When a C atom (in a molecule with no bond to the surface; bonded to 3 C and Ru; one of 3 alike) of intact adsorbed (2,4-dimethylpentadienyl)(ethylcyclopentadienyl)ruthenium on amorphous Al2O3 with 7.2 OH per nm² (coverage 0.90 per nm²) is calculated with r2SCAN+rVV10 (remark: one small patch, and a learned potential made the glass; the surface is metastable, as it has a lower form), the minimum C–C bond length is 1.43 Å, the longest C–C bond is 1.50 Å, the C-Ru bond distance is 2.17 Å and the height h above the top non-H atom of the adsorbate-free slab is 1.7 Å. We ran r2SCAN+rVV10 on a C atom (in C5H7O; bonded to 2 C, and to 3 Ti of the surface) of reacted acetylacetone (enol) (split into C5H7O (on Ti), O (on Ti) and H (on Ti)) on bare (0001)-oriented titanium surface (adsorption density 0.84 nm⁻²) (remark: other products may be lower) and found that its minimum C–C bond length is 1.40 Å, its longest C–C bond is 1.51 Å, its length of the shortest bond from carbon to surface titanium is 2.13 Å, its distance from C to the farthest surface Ti atom bonded to it is 2.68 Å and its height h above the top non-H atom of the adsorbate-free slab is 1.7 Å. When a C atom (bonded to 3 C and Ru; one of 2 alike) of intact adsorbed Ru(EtCp)2 on clean AlN(10-10) surface (adsorption density 0.59 nm⁻²) is calculated with r2SCAN+rVV10 (remark: partly dissociated, with a bond stretched by over 18%), the minimum C–C bond length is 1.43 Å, the longest C–C bond is 1.50 Å, the C-Ru bond distance is 2.16 Å and the height h above the top non-H atom of the adsorbate-free slab is 3.7 Å. When a C atom (in C12H21O2Ti; bonded to 3 C and Ti; one of 5 alike) of the adsorbed product of the step O-H* + Ti(C5Me5)(OMe)3 → O-Ti(C5Me5)(OMe)2* + MeOH on hydroxylated anatase TiO2(001), with 4.7 terminal OH per nm² (coverage 0.78 per nm²) is calculated with r2SCAN+rVV10 (remark: the real surface's full reconstruction is left out; the product may have lower forms), the minimum C–C bond length is 1.41 Å, the longest C–C bond is 1.49 Å, the C-Ti bond distance is 2.38 Å and the height h above the top non-H atom of the adsorbate-free slab is 3.4 Å.